DFT results

ZrHf2S3Se3 in P3m1, Sb-on-Se substitution (site 3 of 3), 1 in 12
functional: DFT-PBE
remark: doubtful: the moment doesn't fit the electron count, so bands are partly filled on this k-mesh
total spin moment per cell: 0.555 μ_B
maximum site-projected spin moment: 0.275 μ_B

ordered NbPSe0.5S0.5 in Imm2
functional: DFT-r2SCAN
remark: doubtful: it includes the strain energy of another functional's geometry
energy relative to the composition-weighted average of NbPSe and NbPS in their Immm forms: 12.44 meV per atom